orthorhombic CoRu (#63) by r²SCAN (remark: doubtful) → mean Fermi velocity ⟨vF⟩ 2.591 10⁵ m/s